First-principles data

compound  symmetry  system  functional  remark  ΔE_f [eV/atom]  observed
Zn₅Pb₃S₆Se₂  P3m1  -  GGA-PBEsol  -  -0.6  -
Cr₄LaSe₈  R-3m  spins ferromagnetic  GGA-PBEsol  -  -0.7  -
TaNi4Al5  P4/mmm  -  GGA-PBEsol  -  -0.6  -
SiSb₄Te₇  P-3m1  -  optB88-vdW  -  -0.1  -
ScWN3  Pmc21  -  PET-MAD-S 1.6 (machine-learned potential)  -  -1.1  -
CaSO₃  P2₁/c  -  r²SCAN  doubtful: it includes the strain energy of another functional's geometry  -2.4  CaSO3 (phase not stated): formation enthalpy -1156 kJ/mol, or -2.396 eV/atom (298 K)
SnLu₂Se  R-3m  -  PET-OMat-S (machine-learned potential)  -  -1.1  -
MgBa₂As₂  Ibam  -  GGA-PBEsol  -  -1.0  -
CuInCsSe₂  Cmme  -  r²SCAN  -  -0.5  -
C₄H₈N₂S₂  C2/c  -  r²SCAN+rVV10  -  0.0  -
K₂SCl₄I₂  I4/mmm  -  PET-OMat-S (machine-learned potential)  -  -1.0  -
Hg₃AuSr₄  Pmm2  -  SevenNet-0 (machine-learned potential)  -  -0.6  -
AlB2-type TaB₂  P6/mmm  -  PET-OMat-S (machine-learned potential)  -  -0.6  formation enthalpy -209.2 kJ/mol (hexagonal, 298 K)
CrCoH₆  R-3  -  HSE  doubtful: it includes the strain energy of another functional's geometry  0.1  -
PdPtSi₄  R-3m  -  r²SCAN  -  -0.3  -
Zn₂Na₂AsP  P-4m2  -  r²SCAN  -  -0.4  -
InSiS₃  P-31m  -  rev-vdW-DF2  -  -0.7  -
TiW₂ZrC₄  C2/m  -  DFT-LDA  doubtful: it includes the strain energy of another functional's geometry  -0.5  -
CdPb₂S₂Se  C2  -  HSE  -  -0.6  -
ZnAg₂SiS₂Te₂  Pm  -  GGA-PBEsol  -  -0.2  -
V₂WHfC₄  C2/m  -  PET-OMat-S (machine-learned potential)  -  -0.4  -
Ni₇Ge  P-6m2  -  rVV10  -  -0.1  -
LaAu2AlO4  C2/m  -  r²SCAN  -  -2.1  -
TaPd  P4/nmm  -  r²SCAN+rVV10  doubtful: it includes the strain energy of another functional's geometry  -0.4  -
tetragonal AgTmTe₂  -  -  GGA-PBEsol  -  -0.8  -
RuLaLi₂O₆  Fm-3m  -  SCAN  -  -1.7  -
Ta₂Sn₃SSe₉  P3m1  -  TM  doubtful: it includes the strain energy of another functional's geometry  -0.6  -
MoCrP₈  C2  -  HSE  doubtful: it includes the strain energy of another functional's geometry  -0.3  -
Nb₂Al₂C₃  C2/m  -  PET-MAD-S 1.6 (machine-learned potential)  -  -0.1  -
Ag₃PSe₄  P-43m  -  r²SCAN  -  -0.1  -
V₂AuScO₇  C2  -  HSE  -  -2.4  -
BiY₄Sb₃  Cmmm  -  SCAN+rVV10  doubtful: it includes the strain energy of another functional's geometry  -1.3  -